formula & method & remark & result \\
\hline
Si$_{0.59375}$Ge$_{0.3125}$Sn$_{0.09375}$/Ge$_{0.46875}$Si$_{0.53125}$, coherently strained to (001)-oriented Si$_{0.5}$Ge$_{0.5}$ & HSE06 + spin-orbit coupling & - & CBM of the second layer relative to the first layer 0.0154 eV; VBM of the first layer relative to the second layer 0.132 eV; calculated band gap E$_{g}$ of the first layer 0.808 eV; calculated band gap E$_{g}$ of the second layer 0.955 eV \\
AlP/Ga0.8125In0.1875P, coherently strained to (110)-oriented Ga0.8125In0.1875P & HSE06 + spin-orbit coupling & - & CBM of the second layer relative to the first layer 0.576 eV; VBM of the first layer relative to the second layer -0.575 eV; calculated band gap E$_{g}$ of the first layer 2.20 eV; calculated band gap E$_{g}$ of the second layer 2.20 eV \\
AlP0.375As0.625/Ga0.9375In0.0625P, coherently strained to (001)-oriented AlP0.375As0.625 & HSE06 + spin-orbit coupling & - & CBM of the second layer relative to the first layer 0.184 eV; VBM of the first layer relative to the second layer -0.357 eV; calculated band gap E$_{g}$ of the first layer 2.03 eV; calculated band gap E$_{g}$ of the second layer 1.85 eV \\
β-Ga$_{0.5}$Al$_{1.5}$O$_{3}$/β-AlGaO$_{3}$, coherently strained to ($\bar{2}$01)-oriented β-AlGaO$_{3}$ & a dielectric-dependent hybrid + spin-orbit coupling & - & CBM of the second layer relative to the first layer -0.396 eV; calculated band gap E$_{g}$ of the first layer 6.93 eV; calculated band gap E$_{g}$ of the second layer 6.33 eV \\
AgNb$_{0.75}$Ta$_{0.25}$O$_{3}$/BiScO$_{3}$, coherently strained to (001)-oriented BiScO$_{3}$ & a dielectric-dependent hybrid + spin-orbit coupling & this method failed a lab check: barrier for electrons & CBM of the second layer relative to the first layer 1.07 eV \\
CdTe/CdSe, coherently strained to (001)-oriented CdSe$_{0.5}$Te$_{0.5}$ & HSE06 + spin-orbit coupling & - & CBM of the second layer relative to the first layer -0.668 eV; VBM of the first layer relative to the second layer 0.678 eV; calculated band gap E$_{g}$ of the first layer 1.23 eV; calculated band gap E$_{g}$ of the second layer 1.24 eV \\
In$_{0.75}$Al$_{0.25}$As$_{0.3125}$P$_{0.125}$Sb$_{0.5625}$/Mg$_{0.6875}$Zn$_{0.3125}$Te, coherently strained to (110)-oriented MgSe$_{0.1875}$Te$_{0.8125}$ & HSE06 + spin-orbit coupling & this method failed a lab check: barrier for electrons & CBM of the second layer relative to the first layer 1.27 eV \\
MgSe/CdS0.125Se0.875 on MgSe(110) & HSE06 + spin-orbit coupling & - & CBM of the second layer relative to the first layer -1.20 eV; VBM of the first layer relative to the second layer -0.917 eV; calculated band gap E$_{g}$ of the first layer 3.52 eV; calculated band gap E$_{g}$ of the second layer 1.40 eV \\
Cd$_{0.75}$Hg$_{0.25}$S/InP, coherently strained to (110)-oriented InP & HSE06 + spin-orbit coupling & this method failed a lab check: barrier for electrons & CBM of the second layer relative to the first layer 0.493 eV \\
Ga$_{0.625}$In$_{0.375}$As/InP$_{0.8125}$As$_{0.1875}$, coherently strained to (001)-oriented InP & HSE06 + spin-orbit coupling & - & CBM of the second layer relative to the first layer 0.209 eV; VBM of the first layer relative to the second layer 0.356 eV; calculated band gap E$_{g}$ of the first layer 0.602 eV; calculated band gap E$_{g}$ of the second layer 1.17 eV \\
KNbO$_{3}$/KTaO$_{3}$, coherently strained to (001)-oriented KNbO$_{3}$ & a dielectric-dependent hybrid + spin-orbit coupling & this method failed a lab check: barrier for electrons & CBM of the second layer relative to the first layer 0.661 eV \\
GaP$_{0.5625}$As$_{0.4375}$/GaAs, coherently strained to (001)-oriented GaAs & HSE06 + spin-orbit coupling & - & CBM of the second layer relative to the first layer -0.255 eV; VBM of the first layer relative to the second layer -0.152 eV; calculated band gap E$_{g}$ of the first layer 1.71 eV; calculated band gap E$_{g}$ of the second layer 1.30 eV \\